r²SCAN on HSE06 geometries run on GaAs (gallium monoarsenide), Va_{As}–Be_{Ga} center, charge -1, spin 1/2, about Cs symmetry, nucleus: As with 4 Ga at 2.44 to 2.49 Å, 2.49 Å from the atom with the most spin, mean of 2 alike (remark: this charge is never the stable one) finished: eQV_zz/h at the ⁷⁵As nucleus = 26.6 MHz, Voronoi spin population of the atom = 0.058 electrons